DFT results

| Formula | Symmetry | Case | Method | Lattice constant a [angstrom] | b lattice parameter [angstrom] | c [angstrom] | Average distance from the impurity site to the 6 nearest atoms [angstrom] | Relative change in volume per atom [%] |
|---|---|---|---|---|---|---|---|---|
| Pb2SeTe | Pmn21 | Sb substituting for Te, 1 in 8 | DFT (PBEsol) | 4.442 | 12.57 | 4.410 | 3.109 | -0.795 |